Computed values

With PBEsol, we obtain for ZnHg₄S₂Te₃ (space group R3m) a formation energy from the elements of -0.19 eV per atom.
Calculations on VW (space group Fd-3m) with PET-OMAD-S (machine-learned potential) yield a B0 of 231 GPa.
Calculations on Al₂NP (space group P-4m2) with HSE06 yield a formation energy from the elements of -0.86 eV per atom.
With r2SCAN-L, we obtain for ZrSnPtS₆ (space group P3m1) an orientationally averaged effective hole mass (harmonic average) of 1.477 m0.
With r2SCAN, we obtain for BaMgAg₂ (space group R-3m) a formation energy from the elements of -0.24 eV per atom.
With PBEsol, we obtain for AgTlGeF₆ (space group P312) a lowest optical-branch frequency at the BZ center (negative for an imaginary mode) of 15.46 cm^-1.
Calculations on CaAlF6 (space group Fm-3m) (-0.75% uniaxial strain along [111]) with HSE06 (remark: doubtful: the cells may be in different spin or electronic states, so their differences needn't come from the stated change; without LO-TO splitting) yield a highest Γ-point phonon frequency of 687 cm^-1.
With r2SCAN+rVV10, we obtain for Y₅ScN₄ (space group C2/m) a formation energy from the elements of -1.61 eV per atom.
With optB88-vdW, we obtain for Ti₄Ga₂CN (space group P-3m1) (remark: doubtful: it includes the strain energy of another functional's geometry) a formation energy from the elements of -1.09 eV per atom.
Calculations on HfPtSi (space group Pnma) with r2SCAN (remark: without LO-TO splitting) yield a highest Γ-point phonon frequency of 398 cm^-1.
Calculations on La₂Co₂SnSi (space group P4mm) with PBEsol (remark: doubtful: it relaxed to a cell whose proportions differ from the given one's by over 8%; without LO-TO splitting) yield a highest Γ-point phonon frequency of 324 cm^-1.
With PBEsol, we obtain for Ti₆Se₅O (space group P-62m) a volume per atom of 15.4 Å³/atom.
With HSE06, we obtain for BaSrCaF₆ (space group Imm2) a theoretical band-gap energy of 8.82 eV.
With MACE-MPA-0 (machine-learned potential), we obtain for Ti2VPt (space group P4/mmm) a Hill shear modulus of 55.53 GPa, a VRH Young's modulus of 148.0 GPa, an elastic tensor component C11 of 198.8 GPa, an elastic tensor component C12 of 119.4 GPa, an elastic tensor component C13 of 111.3 GPa and an elastic tensor component C33 of 244.7 GPa.
With OFR2, we obtain for Ba₂CuO₂Se (space group P4/mmm) a volume per atom of 19.5 Å³/atom.
With r2SCAN, we obtain for LiZrIrSn (space group F-43m) an εs of 27.1.